DFT results

compound; case; functional; remark; result
anatase TiO₂(001) hydroxylated to 4.7 terminal OH groups/nm²; C atom (bonded to 3 H and C) of intact adsorbed butanal, 0.78 nm⁻² coverage; r2SCAN on r2SCAN+rVV10 geometries; "the real surface's full reconstruction is left out; at best metastable, as a reacted form is lower; a bond of the surface opens"; "Bader charge of C (ground state) 0.03 e; Bader charge of C (with the core hole, counting its charge) -1.11 e; adsorbate's gain of Bader electrons with the core hole (which overstates the charge transfer) 0.11"
amine-functionalized monoclinic HfO₂(001) bearing 3.8 bridging NH₂ and 3.8 bridging OH groups per square nanometer; C atom (bonded to 2 O, and to O of the surface) of intact adsorbed CO2, 0.95 nm⁻² coverage; r2SCAN on r2SCAN+rVV10 geometries; "the surface is metastable, as it has a lower form; at best metastable, as a reacted form is lower"; Bader charge of C (ground state) 2.23 e